DFT results

Cd2TaNbO7 (space group Cm); SOGGA11-X (remark: doubtful: it includes the strain energy of another functional's geometry); energy of mixing from Cd2Nb2O7 and Cd2Ta2O7 in the C2/m structure -0.135 meV/atom